Computed values

Ta3NbP4 [No. 44]
functional: LDA
DOS near EF (about ±0.2 eV): 0.183 states/eV per atom

ScTiPd2 [No. 123], (110) slab, 8.9 Å film
functional: LDA
DOS near EF (about ±0.2 eV): 1.137 states/eV per atom

Ta2MoPd [P4/mmm], (110) surface, 9.1 Å film
functional: r2SCAN
remark: doubtful
DOS near EF (about ±0.2 eV): 0.656 states/eV per atom

Zr3Fe2Cu, (110) film, about 9 Å thick, with Zn for the outermost Cu
functional: HSE06
DOS near EF (about ±0.2 eV): 0.597 states/eV per atom

Mg2Pt3Al [Cmmm], (010) surface, 6.2 Å film
functional: LDA
remark: doubtful
DOS near EF (about ±0.2 eV): 0.328 states/eV per atom

PdNi2B [No. 63], (001) slab, 10.0 Å film
functional: r2SCAN
DOS near EF (about ±0.2 eV): 0.607 states/eV per atom

YZn2Sn2 [No. 63], (001) slab, 8.6 Å film
functional: PBEsol
DOS near EF (about ±0.2 eV): 0.590 states/eV per atom

Zr2Ti2C3N [No. 166], (11-20) slab, 6.3 Å film
functional: LDA
DOS near EF (about ±0.2 eV): 0.452 states/eV per atom

Ba2SrMg [P4/mmm], (110) surface, 9.2 Å film
functional: r2SCAN
remark: doubtful
DOS near EF (about ±0.2 eV): 1.444 states/eV per atom

LaNiGa [No. 194], (11-20) slab, 4.3 Å film
functional: r2SCAN
DOS near EF (about ±0.2 eV): 0.960 states/eV per atom

Pd3Zn2Al2 [No. 166], (0001) slab, 6.8 Å film
functional: PBEsol
DOS near EF (about ±0.2 eV): 0.464 states/eV per atom

CrB-type tungsten monoboride, (100) slab, 6.3 Å film
functional: LDA
DOS near EF (about ±0.2 eV): 0.500 states/eV per atom

MgY5Sc4 [No. 123], (101) slab, 10.2 Å film
functional: PBEsol
DOS near EF (about ±0.2 eV): 1.782 states/eV per atom

Pd8Au2Te [C2/m], (110) surface, 7.8 Å film
functional: r2SCAN
DOS near EF (about ±0.2 eV): 0.811 states/eV per atom

TiTaW4 [No. 65], (100) slab, 8.9 Å film
functional: r2SCAN
remark: doubtful
DOS near EF (about ±0.2 eV): 0.738 states/eV per atom

AuTe2Cl [No. 8]
functional: PBEsol
DOS near EF (about ±0.2 eV): 0.060 states/eV per atom

Hf2Co6B [No. 225], (111) slab, 8.6 Å film
functional: r2SCAN
DOS near EF (about ±0.2 eV): 0.604 states/eV per atom
spin polarization near the Fermi level: -56.70 %
highest spin magnetic moment among all atomic sites: 1.274 μ_B

Y3NbRu4 [No. 123], (110) slab, 4.6 Å film
functional: HISS
DOS near EF (about ±0.2 eV): 0.305 states/eV per atom

La4SnSe3 [I4/mmm]
functional: HSE06
DOS near EF (about ±0.2 eV): 0.353 states/eV per atom

BaSrIrGa [R3m], (11-20) surface, 4.3 Å film
functional: r2SCAN+SOC
remark: doubtful
DOS near EF (about ±0.2 eV): 0.638 states/eV per atom

Ni3CuSn3 [Cm], (010) surface, 6.1 Å film
functional: LDA
DOS near EF (about ±0.2 eV): 0.631 states/eV per atom

Ti2Pd, (101) film, about 12 Å thick, with Mg for the outermost Ti
functional: optPBE-vdW
DOS near EF (about ±0.2 eV): 0.883 states/eV per atom

Rh2ZnB [No. 63], (110) slab, 11.2 Å film
functional: PBEsol
DOS near EF (about ±0.2 eV): 0.422 states/eV per atom

Y3Au4Ga2 [No. 12], (010) slab, 9.0 Å film
functional: HSE12s
DOS near EF (about ±0.2 eV): 0.537 states/eV per atom